Computed values

We ran r²SCAN+rVV10 on the etch step (*Ge)2GeBr2 + H2O(g) → (*Ge)GeBr2(OH) + *GeH (H2O breaking the Ge-Ge back bond; once the site has reacted with 1 Br2) on bromine-passivated Ge(100)-2×1 surface with one bromine atom on each dimer atom (1.28 nm² cell) (remark: includes the strain of a crowded layer; one ligand starts as a bridge to another atom; other bonds change too) and found that its r(Ge–O) (newly formed bond, product) is 1.79 Å and its r(Ge–H) (newly formed bond, product) is 1.53 Å.

When the reaction O-H* + Ge(OMe)4 → O-Ge(OMe)3* + MeOH (first ligand exchange) on hydroxylated Al<sub>2</sub>O<sub>3</sub>(0001) of the α phase, with 15.3 bridging OH groups per nm² (1.37 nm² cell) is calculated with r²SCAN+rVV10, the product bond length r(Ge–O) for the newly formed bond is 1.72 Å.